DFT results

r2SCANh run on Sc4AlSiNO8 (P21/c) finished: calculated direct band gap = 5.071 eV
HSE06 run on SrZrWO6 (P312) finished: formation enthalpy = -2.93 eV/atom